Task: estimate the r2SCAN result for fcc Ir(111) with one adsorbed Al atom per cell (102 Å² surface cell).
Answer: average interfacial Ir-Al bond length (added atoms to substrate) 2.43 Å